* thermal ALD of NiSi on Ni/Si-terminated NiSi(010) (axes b < a < c) from Ni(dmap)2, then SiH3CH3, doses: 10 Pa for 2 s then 100 Pa for 10 s, with 5 s purges, dmap: 1-dimethylamino-2-propoxide: a mean-field microkinetic model on rev-vdW-DF2 (worse than guessing on published processes) (remark: this model missed its lab check; growth from the precursor alone may be false; the precursor already loosens a ligand as it lands; the model has no sink for the precursor's carbon, so any that stays limits growth; saturation is unsure, as dense layers rebuild the surface; unlimited, CVD-like growth from an endless supply of gas, off the film's composition, with solid C favoured; the amount may depend on the film's assumed reach; not yet steady) net Ni gain per ALD cycle at a substrate temperature of 300 °C 42 atoms/nm², net Si gain per ALD cycle at a substrate temperature of 300 °C 66 atoms/nm²
* Ni(acac)2/CH3CH(CH3)OH thermal ALD process for Ni on Ni(111), doses: 10 Pa for 2 s then 100 Pa for 10 s, with 5 s purges, acac: acetylacetonate: a mean-field microkinetic model on r²SCAN+rVV10//rev-vdW-DF2 (worse than guessing on published processes) (remark: this model missed its lab check; the model has no sink for the precursor's carbon, so any that stays limits growth; no growth of Ni, with solid C favoured; that may be false, as this functional puts deposition too far uphill) net Ni gain per ALD cycle at a substrate temperature of 100 °C 0.00 atoms/nm², net Ni gain per ALD cycle at a substrate temperature of 200 °C 0.00 atoms/nm², net Ni gain per ALD cycle at a substrate temperature of 300 °C 0.00 atoms/nm², net Ni gain per ALD cycle at a substrate temperature of 400 °C 0.00 atoms/nm²
* thermal ALD of NiSi2 on Si-terminated NiSi2(111) from Ni(dmap)2, then SiH3Cl, doses: 10 Pa for 2 s then 100 Pa for 10 s, with 5 s purges, dmap: 1-dimethylamino-2-propoxide: a mean-field microkinetic model on r²SCAN+rVV10//rev-vdW-DF2 (worse than guessing on published processes) (remark: this model missed its lab check; growth from the precursor alone may be false; the model has no sink for the precursor's carbon, so any that stays limits growth; saturation is unsure, as dense layers rebuild the surface; no growth of NiSi2, with solid SiO2 favoured; that may be false, as this functional puts deposition too far uphill) net Ni gain per ALD cycle at a substrate temperature of 200 °C 0.00 atoms/nm², net Si gain per ALD cycle at a substrate temperature of 200 °C 0.054 atoms/nm²